Computed values

[r²SCAN+rVV10] UIn₂Br₄F₂ in C2/m: spontaneous magnetization = 0.091 T
[r²SCAN shifted to the HSE06 gap] BiBa₂RbO₅ in Immm: refractive index na at 589 nm = 2.00, refractive index along the b axis at 589 nm = 2.01, refractive index at 589 nm for light polarized along c = 2.08
[r²SCAN+rVV10] SnBaTl₂Te₄ in I4̄2m: calculated smallest direct gap including spin–orbit coupling (SOC) = 0.71 eV
[r2SCAN meta-GGA] Zr2Ni3RhSi4 in P-4m2 (remark: metallic, and in good metals electrons carry most of the heat): K/μ = 2.24, vl = 6.66 km/s, transverse speed of sound = 3.52 km/s, mean sound velocity vm = 3.94 km/s, Debye temperature = 487 K, minimum lattice thermal conductivity κ_min = 1.3 W/mK
[r2SCAN meta-GGA] AuAg₆Pt₂ in C2/m: mean Bader atomic volume of platinum = 19.1 Å3, mean Bader atomic volume of silver = 15.7 Å3, mean Bader atomic volume of gold = 18.1 Å3
[r²SCAN+rVV10 shifted to the HSE06 gap] Na2PrHoSe4 in P2/m: RI (λ = 589 nm, ⊥ ab plane) = 2.44, refractive index along the b axis at 589 nm = 2.62, refractive index na at 589 nm = 2.63
[r2SCAN meta-GGA] PdYSb₂ in P4/nmm: C_abs/V of a small sphere in water (400–700 nm) = 20 μm²/μm³, C_abs/V of a small sphere in water (700–1350 nm) = 5.4 μm²/μm³
[r²SCAN+rVV10] SnMnCs₂Te₄ in Fddd: formation energy from the elements = -0.82 eV/atom
[r²SCAN shifted to the HSE06 gap] SrBi2B4O10 in P-1: direct-transition absorption onset at α = 1 × 10⁴ cm⁻¹ = 4.98 eV, calculated absorption onset relative to the band gap = 0.00 eV, direct-transition absorption onset at α = 10 × 10⁴ cm⁻¹ = 5.07 eV, absorption coefficient at 589 nm from direct transitions = 0.00 per μm, ideal PCE at 0.5 μm absorber thickness (direct transitions only) = 0.0 %
[r²SCAN+U+rVV10 shifted to the HSE06 gap] VTl₂I₄Cl₂ in C2/m: calculated absorption onset relative to the band gap = 0.08 eV, direct-transition absorption onset at α = 10 × 10⁴ cm⁻¹ = 1.54 eV, absorption coefficient at 589 nm from direct transitions = 14 per μm, ideal PCE at 0.5 μm absorber thickness (direct transitions only) = 31.1 %
[r²SCAN+rVV10] Y₃SiTe₂ in Immm: interband ε2 at 0.5 eV = 2.8, interband ε2 at 0.75 eV = 1.0, interband ε2 at 1 eV = 1.0, interband ε2 at 1.25 eV = 3.0, interband ε2 at 1.5 eV = 5.0, interband ε2 at 2 eV = 9.1
[r²SCAN+rVV10] Sr₂GeP₂ in P2₁/c: slope of Eg versus pressure = -14.1 meV/GPa, calculated bandgap volume deformation potential αV = 0.67 eV, calculated dE_g^dir/d ln V = 1.19 eV, bulk modulus (K) = 47.4 GPa
[r2SCAN meta-GGA] SrSiF in R3̄m: me* (∥ ab) = 0.21 m_0, electron m* (∥ c) = 3.0 m_0
[r²SCAN+U] BaYbFe4O7 in P21: me* at 5° from the (100) plane normal = 18 m_0, electron mass parallel to the b-axis = 20 m_0
[r2SCAN meta-GGA] Zn₂PdSr in R3m: G-modulus = 20.9 GPa, E-modulus = 55.7 GPa, Poisson ratio (ν) = 0.33, calculated density = 5.98 g/cm3, bulk modulus (K) = 52.1 GPa, universal elastic anisotropy index = 1.5
[r²SCAN+rVV10] Bi₄Ni in P4/nbm: per-atom electron population of the occupied Ni(3d) states = 8.9, occupied Ni 3d band center relative to the Fermi level = -1.87 eV, per-atom electron population of the occupied Bi(6s) states = 1.9, occupied Bi 6s band center relative to the Fermi level = -10.98 eV, per-atom electron population of the occupied Bi(6p) states = 3.1, occupied Bi 6p band center relative to the Fermi level = -3.14 eV
[r2SCAN meta-GGA] RhAlCa₂O₅ in Cmc2₁: average volume per atom = 11.4 Å^3/atom
[r2SCAN meta-GGA] ZnRu₂Nb in P4/mmm: bare Drude plasma energy = 4.87 eV, smallest eigenvalue of the unscreened plasma frequency tensor = 4.39 eV, ħω of the lowest plasmon = 16.90 eV, solar absorptance at zero transmittance = 42 %, fraction of daylight transmitted by a 10-nm-thick film = 9 %, spectral extent of optical hyperbolicity = 0.00 eV
[r²SCAN+rVV10] TcAgLiBr₆ in P3̄1c: highest spin moment in any atom-centred sphere = 2.15 μ_B
[r²SCAN+rVV10] CuGdSrTeSe₂ in Cmcm: a-axis electron effective mass = 0.40 m_0, electron m* (∥ c) = 1.1 m_0, electron mass parallel to the b-axis = 1.6 m_0
[r2SCAN meta-GGA] Ga₄Cu₂PdCa in R3̄m: single-crystal elastic constant C11 = 157 GPa, single-crystal elastic constant C12 = 70.0 GPa, single-crystal elastic constant C13 = 40.1 GPa, single-crystal elastic constant C33 = 114 GPa, single-crystal elastic constant C44 = 36.2 GPa, single-crystal elastic constant C14 = -21.8 GPa
[r2SCAN meta-GGA] PdIr₄Ta₅ in P4/mmm: mean Bader atomic volume of tantalum = 13.2 Å3, mean Bader atomic volume of iridium = 18.7 Å3, mean Bader atomic volume of palladium = 18.1 Å3
[r2SCAN meta-GGA] Cd₃Nb in Pm3̄m: first-neighbor distance r(Nb–Cd) = 3.02 Å
[r2SCAN meta-GGA] TaScLa₂O₇ in Imma: bulk modulus B = 171 GPa